Calculated properties

AlBAs2 (P-4m2) was studied in GGA-PBEsol (remark: doubtful: the cell and its end members may not have kept one structure), where its enthalpy of mixing ΔH_mix from the F-43m end members BAs and AlAs equals 218.8 meV per atom.
cubic AlAs4B3 (P-43m) was studied in PW91 (remark: doubtful: it includes the strain energy of another functional's geometry), where its enthalpy of mixing ΔH_mix from the F-43m end members BAs and AlAs equals 206.4 meV per atom.